Simulation summary

Crystal, Symmetry, Method, Shear modulus [GPa], Modulus of elasticity [GPa]
Pt2Mo-type MoNi2, Immm, r2SCAN+rVV10, 106, 281
Heusler MgNi2Sb, -, GGA-PBEsol, 47, 125
trigonal Ni2Se3, P-31c, r2SCAN meta-GGA, 35, 90
HfMoSi, Pnma, r2SCAN meta-GGA, 113, 285
AgAlO2, P63/mmc, r2SCAN+U, 64, 171
Sc2RhIn, Fm-3m, r2SCAN+rVV10, 33, 89
Sc2AsTe, P63/mmc, r2SCAN meta-GGA, 54, 132
tetragonal Pd21Ge8, I41/a, r2SCAN+rVV10, 36, 102